Within LDA, CdZn2Se2Te (Cmc21) (remark: doubtful: it includes the strain energy of another functional's geometry) is found to have an energy of formation of -0.54 eV/atom. rhombohedral Ca2Zn3Se5 (R3m, rhombohedral) was studied in MACE-MPA-0 (machine-learned potential), where its energy of formation equals -1.08 eV/atom. Within rVV10, Cr3Si-type V3Pt is found to have an energy of formation of -0.39 eV/atom. trigonal Mo2Sn2PtS10 (P-3m1, trigonal) was studied in HSE06 (remark: doubtful: it includes the strain energy of another functional's geometry), where its energy of formation equals -0.40 eV/atom. hexagonal TiPdP (P-62m, hexagonal) was studied in PBEsol, where its energy of formation equals -1.02 eV/atom. tetragonal PdGaIn4 (P4/mmm, tetragonal) was studied in r2SCAN, where its energy of formation equals -0.26 eV/atom. Ca4ZnSe5 (R-3m) was studied in PBEsol, where its energy of formation equals -1.69 eV/atom. Within PBEsol, tetragonal Ag2BC2 (I4/mmm, tetragonal) is found to have an energy of formation of 1.22 eV/atom. Within LDA, tetragonal CaZn4 (I4/mmm, tetragonal) is found to have an energy of formation of -0.16 eV/atom. Within rev-vdW-DF2, VPd5 (Cmmm) (remark: doubtful: it includes the strain energy of another functional's geometry) is found to have an energy of formation of -0.21 eV/atom. monoclinic Cs4Si2AsP3 (Cm, monoclinic) was studied in r2SCAN, where its energy of formation equals -0.62 eV/atom. Within r2SCAN, hexagonal Sc2Sn (P63/mmc, hexagonal) is found to have an energy of formation of -0.62 eV/atom. trigonal Sn4S5Se3 (P3m1, trigonal) was studied in LDA, where its energy of formation equals -0.45 eV/atom. orthorhombic Sn3Se4 (Pbam, orthorhombic) was studied in PBEsol, where its energy of formation equals -0.39 eV/atom. TiPdAl5 (P4/mmm) was studied in SevenNet-0 (machine-learned potential), where its energy of formation equals -0.51 eV/atom. Within AM05, RbBiCl3F (Cm) is found to have an energy of formation of -1.67 eV/atom. Within MS2, tetragonal PtAlSi (P4/nmm, tetragonal) (remark: doubtful: it includes the strain energy of another functional's geometry) is found to have an energy of formation of -0.57 eV/atom. tetragonal K2MgSiS4 (I-42m, tetragonal) was studied in PET-OMAD-S (machine-learned potential), where its energy of formation equals -1.20 eV/atom. orthorhombic Ti2TaNb3 (Cmmm, orthorhombic) was studied in revTPSS (remark: doubtful: it includes the strain energy of another functional's geometry), where its energy of formation equals 0.05 eV/atom. KSiH3 (P21/m) was studied in WC, where its energy of formation equals -0.21 eV/atom. Within WC, Hf2TaV3N6 (R32) (remark: doubtful: it includes the strain energy of another functional's geometry) is found to have an energy of formation of -1.60 eV/atom. Within HSE06+D3(BJ), Sb4Se3 (R-3m) is found to have an energy of formation of -0.18 eV/atom. Within r2SCAN, rhombohedral In5P3As2 (R3m, rhombohedral) is found to have an energy of formation of -0.38 eV/atom. hexagonal W2RuN (P-6m2, hexagonal) was studied in HSE06, where its energy of formation equals -0.04 eV/atom.